Q: What does GGA-PBEsol give for ordered Hf0.5Zr0.5O2 (P-4m2) (+2.4% biaxial strain in the (001) plane)?
A: The strain energy is 21.60 meV/atom and the direction-averaged in-plane stress σ_ip (positive for tension) is 13.13 GPa.